Boltzmann equation in r2SCAN, with Mg's mass set to 97.2 predicts that β-MgH$_{2}$ in Pa-3 (temperature: 300, mass of: Mg, mass: 97.2) has a Tr(κ$_{ph}$)/3 at T = 300 K from the phonon Boltzmann equation at the r2SCAN level, with one atomic species assigned a different mass of 6.91 W m-1 K-1, a r2SCAN Boltzmann-transport lattice thermal conductivity κ$_{l}$ along the best-conducting direction at 300 K after mass substitution on one element of 6.91 W m-1 K-1, a lowest directional κ$_{L}$ at 300 K (r2SCAN, phonon BTE, mass of one element altered) of 6.91 W m-1 K-1, a κ$_{L}$,max/κ$_{L}$,min at 300 K (r²SCAN, BTE, mass of one element modified) of 1.00, a κ$_{lat}$ (avg., isotopically pure, 300 K, r2SCAN-BTE, mass of one element modified) of 7.68 W m-1 K-1 and an average phonon linewidth-to-frequency ratio at 300 K from the r2SCAN Boltzmann transport equation with the mass of one element modified of 2.1 %.

r2SCAN+rVV10, for the best-conducting or the mean polarisation predicts that Cu$_{4}$Te$_{4}$I in Immm has a first plasmon energy E$_{p}$ (best-conducting or mean polarisation) of 17.00 eV.